When monoclinic Al2GaIn3N6(100) in C2 (5.0 Å thin film) is calculated with PBEsol, the CBM depth below vacuum is 4.39 eV. When the (10-10) surface of Al3PAs2 in P63mc (10.3 Å film) is calculated with r2SCAN+D3(BJ), the CBM depth below vacuum is 3.76 eV. When tetragonal FeCuCa2O3S(100) in P4/nmm (9.4 Å thin film) is calculated with HSE06 (remark: doubtful), the CBM depth below vacuum is 2.79 eV. When a neutral sulfur vacancy (V_{S}) in a sheet of WSTe (calculated in a cell of 36 atoms) is calculated with MS0, the CBM depth below vacuum is 4.03 eV. When a sheet of trigonal Sn2HfSe6 in P-31m (1 layer thick) is calculated with HSE06+D3, the CBM depth below vacuum is 5.55 eV. When the (001) surface of LiCaSb in Pnma (4.1 Å film) is calculated with PBEsol, the CBM depth below vacuum is 2.06 eV. We ran HSE12 on a sheet of monoclinic AlB3N2P2 in Cm (2-layer) (remark: doubtful) and found that its CBM depth below vacuum is 3.35 eV. We ran LDA on monoclinic Al6PAs5(100) in C2 (6.0 Å thin film) and found that its CBM depth below vacuum is 5.25 eV. When the (100) surface of ZnIn2SnSb4 in I-42m (16.0 Å film) is calculated with HSE06, the CBM depth below vacuum is 4.41 eV. When the (100) surface of Sr2Cu2ZnO2S2 in I4/mmm (7.9 Å film) is calculated with MS-PBEl, the CBM depth below vacuum is 3.08 eV. When tetragonal ordered InAs0.5Sb0.5(110) in I-42d (8.9 Å thin film) is calculated with PBEsol, the CBM depth below vacuum is 3.96 eV. When tetragonal InFrO2(110) in I-42d (6.7 Å thin film) is calculated with HISS, the CBM depth below vacuum is 2.35 eV. When rhombohedral ordered Ga0.6Al0.4P0.8Sb0.2(11-20) in R3m (3.9 Å thin film) is calculated with SCAN+rVV10, the CBM depth below vacuum is 3.69 eV. We ran HISS on rhombohedral VBaF6(11-20) in R-3m (11.1 Å thin film) and found that its CBM depth below vacuum is 5.20 eV. We ran r²SCAN on monoclinic SnInI3(110) in C2/m (17.2 Å thin film) and found that its CBM depth below vacuum is 3.71 eV. When the (001) surface of KAuI4 in P21/c (13.5 Å film) is calculated with HSE06, the CBM depth below vacuum is 4.81 eV. We ran TASK on hexagonal ordered SrAuP0.5As0.5(11-20) in P-6m2 (8.8 Å thin film) and found that its CBM depth below vacuum is 2.32 eV. When monoclinic Pb4Mg3Se7(100) in C2/m (8.3 Å thin film) is calculated with HSE12, the CBM depth below vacuum is 4.11 eV. We ran PBEsol on the (010) surface of GdF3 in Pnma (3.5 Å film) and found that its CBM depth below vacuum is 4.43 eV. We ran PBEsol+U on cubic CrLaF6(001) in Fm-3m (8.4 Å thin film) and found that its CBM depth below vacuum is 4.50 eV. When orthorhombic ordered Rb0.5Li0.5Cl(100) in Cmcm (8.2 Å thin film) is calculated with PBEsol, the CBM depth below vacuum is 1.78 eV. We ran LDA on a sheet of plumboselite (Pb3SeO5) (2-layer) and found that its CBM depth below vacuum is 2.79 eV. We ran HSEsol on a (11-20) film of In4P3As (about 10 Å thick ({110} on the underlying cubic axes), with N for the outermost As) and found that its CBM depth below vacuum is 4.10 eV. When hexagonal Mo3CsS3(0001) in P6_3/m (4.4 Å thin film) is calculated with r2SCAN+rVV10, the CBM depth below vacuum is 3.92 eV.